First-principles data

compound  space group  method  result
CaLa4Te5  No. 139  r2SCAN+rVV10  interband ε2 (0.5 eV) 29; interband ε2 (0.75 eV) 8.6; interband ε2 (1 eV) 4.1; interband ε2 (1.25 eV) 2.3; interband ε2 (1.5 eV) 2.5; interband ε2 (2 eV) 3.2
Na3LiPb3O8  No. 166  r²SCAN  electrons per atom (filled shells, Pb 6s) 1.0; band centre from the valence band top (filled shells, Pb 6s) -6.73 eV; electrons per atom (filled shells, Pb 6p) 0.9; band centre from the valence band top (filled shells, Pb 6p) -3.08 eV; electrons per atom (filled shells, O 2p) 5.0; band centre from the valence band top (filled shells, O 2p) -1.63 eV
MgPtTeO6  P-31c  r²SCAN  electrons per atom (filled shells, O 2p) 5.0; band centre from the valence band top (filled shells, O 2p) -3.56 eV
Ag2ZnGeSe4  No. 82  r²SCAN  quadrupole coupling size (Ge) 0.063 MHz; highest NQR line (Ge) 0.010 MHz; field gradient Vzz (Se) 29.4 ×10²¹ V/m²; field gradient's asymmetry (Se) 0.35
Cs5OCl2F  No. 36  r2SCAN+rVV10  hole mass (along a) 2.9 m_e
RhAuGa4  No. 74  r²SCAN  reflectance (450 nm) 49 %; reflectance (550 nm) 56 %; reflectance (633 nm) 71 %; reflectance (650 nm) 73 %
SrMg3Ga  No. 11  r²SCAN  mean Bader basin volume (Sr) 24.0 Å³; mean Bader basin volume (Mg) 18.6 Å³; mean Bader basin volume (Ga) 51.8 Å³
C12H8Br2O  No. 37  r2SCAN+rVV10  hole mass (along b) 1.2 m_e; hole mass (along c) 11 m_e; hole mass (along a) 13 m_e